Simulation summary

amorphous HfO2 with 6.7 OH per 100 Å² of surface, reaction O-H* + ZrCl4 → O-ZrCl3* + HCl at a full inhibitor layer of aniline (bound by aniline + OH* → C6H6N* + H2O; 4.2 per nm²), 1.19 nm² periodic slab model by optB88-vdW//r²SCAN+rVV10 (remark: not checked against measurements; one patch of a glass that a learned potential made) → transition-state energy (relative to the separated reactants) 0.57 eV, activation barrier (from the adsorbed state) 1.26 eV, shift of the transition-state energy by the inhibitor (inhibited less uninhibited surface, each at its best site) 2.05 eV, reaction energy (from the separated reactants to the adsorbed products) -0.66 eV, reaction energy (from the separated reactants to the separated products) -0.36 eV